Computed values

L21 Fe2GaV by r²SCAN => bulk modulus B 159 GPa